Compound & Case & Functional & E$_{vac}$ − E$_F$ [eV] \\
\hline
MgSnP & (10$\bar{1}$1) slab, film thickness ~8 Å, plane indexed on the ordered lattice, Si replacing the outermost Sn atoms & DFT-PBEsol & 4.65 \\